RPBE + transition-state theory with r2SCAN vibrations gives ZrAl (space group Cmcm) (0.2 at.% excess Al) (remark: the same calculation in r2SCAN missed its lab check on diffusion in compounds; a lower path may exist) a diffusion activation energy Q of Zr along [010] for net transport, not tracer diffusion, at 300 °C of 3.66 eV, a log₁₀(Db / cm² s⁻¹) for net Zr transport at 100 °C (non-tracer) of -53.0, a log₁₀(Db / cm² s⁻¹) for net Zr transport at 300 °C (non-tracer) of -35.8 and a log₁₀(Db / cm² s⁻¹) for net Zr transport at 400 °C (non-tracer) of -31.0.